DFT results

Crystal & System & Functional & Quadrupole coupling eQVzz/h of ⁶⁹Ga [MHz] & Net spin on the atom (in its Voronoi cell) [electrons] \\
\hline
GaN & pair made of a Si dopant on a Ga site and a Mn dopant on a Ga site, charge 0, spin 5/2, about Cs symmetry, nucleus: Ga with 4 N at 1.91 to 1.96 Å, 3.2 Å from the atom with the most spin, mean of 2 alike & PBEsol on HSE06 geometries & -9.75 & 0.013 \\